DFT results

Q: What does r²SCAN on an unrelaxed geometry taken from a crystal give for gaseous Cr(C15H39N4Si3) (C15H39N4Si3 has SMILES C[Si](C)(C)[N-]CCN(CC[N-][Si](C)(C)C)CC[N-][Si](C)(C)C) (from the crystal with space group P21/c, 4 formula units per primitive cell)?
A: The E(S = 1/2) − E(S = 3/2) is 56 kJ mol⁻¹ and the E(S = 5/2) − E(S = 3/2) is 271 kJ mol⁻¹.